{"formula": "pseudomorphic Rh on bare TiN(111), ending in Ti", "xc": "GGA-PBEsol", "remark": "the same calculation in r2SCAN+rVV10 missed its lab check on wetting; the slab's magnetism may be an artefact", "per-atom energy of deposited monolayer 1 relative to the unstrained bulk metal (negative if the film wets the substrate) [eV]": -0.80, "ΔEf (ML 2) per atom vs. unstrained bulk metal [eV]": 0.97, "ΔEf (ML 3) per atom vs. unstrained bulk metal [eV]": 0.33, "areal energy cost of depositing the first monolayer from the bulk metal (negative if favorable) [J/m²]": -1.66, "energy released per atom on forming the first monolayer from free gas-phase atoms (positive if exothermic) [eV]": 7.47}
{"formula": "clean (001) face of HfO2 in the monoclinic phase", "case": "C atom (bonded to 2 C and O) of intact adsorbed acetylacetone (enol), 0.95 nm⁻² coverage", "xc": "r²SCAN on r²SCAN+rVV10 geometries", "remark": "the surface is metastable, as it has a lower form; at best metastable, as a reacted form is lower; a bond of the surface opens", "ground-state q_Bader(C) [e]": 0.38, "Bader charge on C in the core-hole state, including the charge of the hole [e]": -0.59, "Bader electrons gained by the adsorbate upon core-hole creation (overestimates the charge transfer)": 0.22}
{"formula": "amorphous In-Zn oxide (In:Zn = 2:1)", "case": "O atom (bonded to 4 In; 3.00 Å from the defect) at interstitial H (charge -1; as H on metal; nearest metals Zn at 1.7 Å, In at 1.8 Å, Zn at 3.0 Å, In at 3.2 Å and In at 3.3 Å)", "xc": "r²SCAN", "remark": "not checked against measurements; a learned potential made the glass; usually not the lowest form at this charge; without the cell's charged background, about 0.2 eV higher per unit of positive charge; with the core hole its sign may differ", "initial-state O 1s binding energy relative to the average for oxygen in the defect-free film [eV]": 0.23, "initial-state O 1s core-level binding energy shift relative to the same atom in the defect-free structure [eV]": 0.08}
{"formula": "isolated Cl⁰–I⁰ atom pair", "case": "I → Cl (at rest), vs. E_lab, classical scattering on the repulsive part of V(r), lowest state found", "xc": "scalar-relativistic r²SCAN", "remark": "not checked against measurements", "nuclear contribution to the stopping cross section at 458 eV [eV Å²]": 735, "nuclear contribution to the stopping cross section at 1374 eV [eV Å²]": 1320, "nuclear contribution to the stopping cross section at 4580 eV [eV Å²]": 2190, "nuclear contribution to the stopping cross section at 13739 eV [eV Å²]": 3150}